Calculated properties

1. isolated Ir adatom at the B-type step (triangular microfacet) on Cu(111): r²SCAN+rVV10 (remark: this method missed its lab check on metal adatoms; the adatom is metastable, as it's lower once it enters or rearranges the surface) E$_{ad}$ at the lower side of the step edge (isolated-atom reference, negative = stable) -5.578 eV
2. isolated Cu adatom at the B-type step (triangular microfacet) on Ru(0001): DFT (PBEsol) (remark: the same calculation in r2SCAN+rVV10 missed its lab check on metal adatoms) E$_{ad}$ at the lower side of the step edge (isolated-atom reference, negative = stable) -4.158 eV
3. isolated Ru adatom at the B-type step (triangular microfacet) on Ir(111): RPBE (remark: the same calculation in r2SCAN+rVV10 missed its lab check on metal adatoms; functionals disagree on its spin) E$_{ad}$ at the lower side of the step edge (isolated-atom reference, negative = stable) -5.176 eV
4. lone rhodium adatom at an A step on Rh(111) whose edge has indium in every second site: r²SCAN+rVV10 (remark: this method missed its lab check on metal adatoms; the slab's magnetism may be an artefact; the added element's arrangement is assumed) E$_{ad}$ at the lower side of the step edge (isolated-atom reference, negative = stable) -5.342 eV
5. single Mo adatom at a close-packed step on Mo(110) with 50% Cu in the edge row, at every other site: r²SCAN+rVV10 (remark: this method missed its lab check on metal adatoms; the adatom is metastable, as it's lower once it enters or rearranges the surface; the slab's magnetism may be an artefact; the added element's arrangement is assumed) E$_{ad}$ at the lower side of the step edge (isolated-atom reference, negative = stable) -5.422 eV